Simulation summary

## silicon, Al_Si–B_Si complex, charge -1, spin 1/2, about C3v symmetry, nucleus: Si with 1 B at 2.04 Å and 3 Si at 2.39 to 2.40 Å, 2.04 Å from the atom with the most spin, mean of 3 alike
r²SCAN on HSE06 geometries results
remark: probably depends on the cell's size
Voronoi spin population of the atom: 0.011 electrons